Relaxed structures from a DFT study of one impact of a neutral 25 eV C atom on a rearranged form of bare β-Si3N4(0001); incident along the normal, on a line that passes 1.78 Å from N 0.8 Å below the top and 0.46 Å from Si 1.9 Å below the top

They can include metastable forms, forms that only their symmetry keeps from distorting, and reference structures, such as a clean host or a free molecule. Many lattices were held, and may come from another functional. Learned potentials proposed many of the starting structures, and made any amorphous part.

A slab after an impact (1 C, 18 H, 60 N and 45 Si atoms), relaxed in r2SCAN with the first 60 atoms held:
124
Lattice="-6.5791 11.3953 0 -13.1581 0 0 0 0 21.5" pbc="T T F"
H -2.251 0.976 2
H -6.299 1.361 2
H -11.187 1.461 2
H -8.83 4.775 2
H -12.878 5.159 2
H -4.608 5.26 2
H -15.409 8.573 2
H -6.299 8.957 2
H -11.187 9.058 2
H -8.612 1.866 2.36
H -13.816 2.727 2.36
H -3.89 3.005 2.359
H -15.191 5.664 2.36
H -7.236 6.525 2.36
H -10.469 6.803 2.359
H -8.612 9.463 2.36
H -13.816 10.323 2.36
H -17.048 10.602 2.359
N -4.386 0 3.197
Si -2.672 0.212 3.197
Si -5.427 1.379 3.197
Si -11.638 2.207 3.197
N -13.362 2.392 3.197
N -8.549 2.426 3.197
N -4.406 2.779 3.197
N -10.965 3.798 3.197
Si -9.251 4.011 3.197
Si -12.006 5.177 3.197
Si -5.059 6.006 3.197
N -15.128 6.225 3.197
N -6.782 6.191 3.197
N -10.985 6.577 3.197
N -4.386 7.597 3.197
Si -15.83 7.809 3.197
Si -5.427 8.975 3.197
Si -11.638 9.804 3.197
N -13.362 9.989 3.197
N -8.549 10.023 3.197
N -17.564 10.375 3.197
N -8.772 0 4.649
N -2.173 1.02 4.649
N -11.188 1.372 4.649
N -6.376 1.406 4.649
Si -8.099 1.591 4.649
Si -14.31 2.42 4.649
Si -3.908 3.586 4.649
N -2.193 3.799 4.649
N -8.752 4.818 4.649
N -12.955 5.205 4.649
N -4.609 5.171 4.649
Si -14.678 5.389 4.649
Si -7.731 6.218 4.649
Si -10.487 7.384 4.649
N -8.772 7.597 4.649
N -15.331 8.617 4.649
N -11.188 8.969 4.649
N -6.376 9.003 4.649
Si -8.099 9.188 4.649
Si -14.31 10.017 4.649
Si -17.066 11.183 4.649
N -10.964 3.771 6.009
Si -9.28 3.987 6.03
N -17.527 7.584 6.013
Si -2.692 0.174 6.089
Si -5.399 1.361 6.13
Si -11.65 2.224 6.097
N -13.381 2.405 6.118
N -8.566 2.416 6.087
N -4.368 2.794 6.142
Si -11.955 5.145 6.071
Si -5.08 6.038 6.094
N -15.021 6.226 6.147
N -6.797 6.246 6.109
N -10.96 6.564 6.114
Si -15.833 7.788 6.052
Si -5.397 8.944 6.083
Si -11.717 9.784 6.125
N -13.406 10.074 6.105
N -17.614 10.416 6.092
N -10.965 11.34 6.141
N -8.462 10.01 6.169
N -8.888 4.923 7.338
N -15.56 8.85 7.309
N -2.315 1.152 7.468
N -6.364 1.325 7.534
N -11.112 1.474 7.543
Si -8.069 1.644 7.545
N -4.596 5.301 7.541
Si -7.792 6.201 7.538
N -11.563 8.804 7.526
Si -14.373 10.061 7.549
Si -17.037 11.261 7.486
Si -14.339 2.494 7.556
Si -3.934 3.705 7.592
N -12.761 4.916 7.634
Si -10.497 7.458 7.588
N -6.209 8.808 7.648
N -8.775 0.078 7.715
Si -14.451 5.492 7.663
N -8.772 7.653 7.738
Si -7.957 9.202 7.705
N -15.312 3.915 7.826
Si -12.789 7.983 8.62
Si -1.498 0.338 8.694
N -14.292 6.829 8.756
N -13.54 1.613 8.937
N -7.926 2.696 8.923
Si -8.674 4.251 8.917
Si -11.498 5.202 8.858
Si -15.394 8.193 8.899
Si -18.152 9.142 8.874
N -17.983 10.827 8.917
Si -11.894 1.107 9.033
N -4.967 3.355 8.977
N -7.193 5.431 8.999
N -11.452 6.887 8.989
N -13.855 9.281 9.046
Si -6.205 2.17 9.065
Si -5.49 5.082 9.067
N -8.152 10.182 9.059
N -10.29 4.319 9.466
N -16.973 8.207 9.497
C -11.248 1.666 10.657
N -10.981 1.858 11.77
